Simulation summary

Zr6InAl (Pm-3, no. 200) | LDA | density of states within about 0.4 eV of the Fermi energy: 1.139 states/eV per atom
CaNiCuSi2 (I-4m2, no. 119), neutral missing Ca atom (v_Ca), 25-atom cell | MS-B86bl | density of states within about 0.4 eV of the Fermi energy: 0.490 states/eV per atom
TaWMo4P6 (P1, no. 1), neutral antisite P on the Mo sublattice (P_Mo) (site 3 of 4), 36-atom cell | r²SCAN+D3(BJ) | density of states within about 0.4 eV of the Fermi energy: 0.406 states/eV per atom
Ta4MoSe10 (Cm) | rev-vdW-DF2 | density of states within about 0.4 eV of the Fermi energy: 0.548 states/eV per atom
Pd4Au3Al (I4/mmm, no. 139) | vdW-DF3-opt2 | density of states within about 0.4 eV of the Fermi energy: 0.340 states/eV per atom
Sr2RhZn (R3m) | PBEsol | density of states within about 0.4 eV of the Fermi energy: 0.599 states/eV per atom
Co7Ge (Pmm2, no. 25) | r²SCAN+rVV10 | density of states within about 0.4 eV of the Fermi energy: 0.800 states/eV per atom | spin polarisation in the vicinity of the Fermi level: -63.21 % | largest local magnetic moment (spin contribution): 1.905 μB
ZrCuSn (P31m, no. 157) | HSE03 | density of states within about 0.4 eV of the Fermi energy: 0.371 states/eV per atom
Sc2AuGa3 (P3m1), neutral Sc-on-Au antisite, 36-atom cell | PBEsol | density of states within about 0.4 eV of the Fermi energy: 0.440 states/eV per atom
Nb2W3Mo2 (R-3m, no. 166), neutral antisite Mo on the Nb sublattice (Mo_Nb), 28-atom cell | r²SCAN-L | density of states within about 0.4 eV of the Fermi energy: 0.462 states/eV per atom
Ti3VGeSi7 (P2), neutral Ti vacancy (next to 10 Si), 36-atom cell | HSE06 | density of states within about 0.4 eV of the Fermi energy: 0.315 states/eV per atom
CsTe2O6 (Fd-3m, no. 227), neutral interstitial H atom (H_i), 36-atom cell | TM (remark: doubtful: the cells may differ in a second way, such as a distortion that only some of them made, so their differences needn't come from the stated change) | density of states within about 0.4 eV of the Fermi energy: 0.074 states/eV per atom
TcBr3 (Pmmn) | HSE06 | density of states within about 0.4 eV of the Fermi energy: 0.421 states/eV per atom
HfZr6N7 (I4/mmm, no. 139), O dopant on a N site (O_N) (site 2 of 4), 14.3% O | optB86b-vdW | density of states within about 0.4 eV of the Fermi energy: 0.352 states/eV per atom
Ba2NbMoO6 (Fm-3m) | HSE06 | density of states within about 0.4 eV of the Fermi energy: 0.011 states/eV per atom | largest local magnetic moment (spin contribution): 1.846 μB
chi-WCo3 | HSE06 | density of states within about 0.4 eV of the Fermi energy: 0.354 states/eV per atom | spin polarisation in the vicinity of the Fermi level: 12.44 % | largest local magnetic moment (spin contribution): 1.190 μB
Mg2ZrFeRh4 (P4/mmm), Ca substituting for Mg (site 2 of 2), 1 in 8 | PBEsol | density of states within about 0.4 eV of the Fermi energy: 0.402 states/eV per atom | spin polarisation in the vicinity of the Fermi level: -16.65 % | net μ_spin per cell: 16.97 μB | largest local magnetic moment (spin contribution): 3.262 μB
Y2Ir4GeSi3 (P-4m2, no. 115), neutral Si interstitial (Si_i), 30-atom cell | r²SCAN-L | density of states within about 0.4 eV of the Fermi energy: 0.392 states/eV per atom
CaAu2 (Imma), neutral Ca vacancy, 24-atom cell | r²SCAN | density of states within about 0.4 eV of the Fermi energy: 0.289 states/eV per atom
SnGe15 (P-42m) | r²SCAN+SOC | density of states within about 0.4 eV of the Fermi energy: 0.028 states/eV per atom
Sr2Cr3As2O2 (C2), Si substituting for As, 1 in 8 | r²SCAN | density of states within about 0.4 eV of the Fermi energy: 0.323 states/eV per atom | spin polarisation in the vicinity of the Fermi level: 17.69 % | net μ_spin per cell: 12.91 μB | largest local magnetic moment (spin contribution): 3.245 μB
HfAuAl (P-6m2, no. 187), neutral missing Al atom (v_Al), 36-atom cell | r²SCAN (remark: doubtful) | density of states within about 0.4 eV of the Fermi energy: 0.495 states/eV per atom
La5In3 (C2/c, no. 15) | HSE06 | density of states within about 0.4 eV of the Fermi energy: 0.787 states/eV per atom
Hf2Zr2TaS10 (P-3m1), neutral H interstitial, 45-atom cell | optB88-vdW | density of states within about 0.4 eV of the Fermi energy: 0.302 states/eV per atom